Computed values

| Compound | Space group | System | Functional | Result |
|---|---|---|---|---|
| Ba2ScSnO6 | P4/mmm | P4/mmm order with 67% unlike pairs | PET-OMat-S (machine-learned potential) | ΔE relative to the Fm-3m configuration 9.100 meV per atom |
| Mo-Co-Ni-Al compound Mo2Co5NiAl4 | I4/mmm | - | PET-OMat-S (machine-learned potential) | elastic stiffness c44 151.3 GPa; Poisson's ratio (Voigt–Reuss–Hill average) 0.275; polycrystalline longitudinal elastic wave velocity v_l 6.635 km/s; transverse elastic wave velocity in the polycrystal 3.695 km/s; Debye temperature from elastic constants 533.6 K |
| Ti-Mn-Rh compound Ti4Mn3Rh | P4/mmm | - | AM05 | DOS near E_F (about ±0.2 eV) 0.871 states/eV per atom |
| MgAlGaHfO6 | R3 | - | DD-r²SCANH | computed energy band gap 7.7 eV |